Formula & Symmetry & Functional & Remark & Result \\
\hline
Cu$_2$GaTi & P4/mmm & SevenNet-l3i5 (machine-learned potential) & - & bulk elastic modulus 127 GPa \\
Li4HgN2 & R-3m & PBEsol & - & min. optical phonon freq. at Γ (imag. as negative) 153.4 cm^-1; mean electronic dielectric constant ε$_∞$ 6.485; average lattice thermal conductivity at 300 K 5.471 W/(m·K); 300 K lattice thermal conductivity (LTC) transverse to the c axis 4.383 W/(m·K); lattice thermal conductivity parallel to c (300 K) 7.645 W/(m·K); κ$_l$,avg (300 K, no isotope scattering) 5.533 W/(m·K) \\
At$_3$Ca$_5$P$_3$Sr & Cm & PBEsol & doubtful & m$_e$* 0.45 mₑ \\
CaS$_2$Y & P4/mmm & r2SCAN & - & ΔH$_f$ -2.35 eV atom⁻¹ \\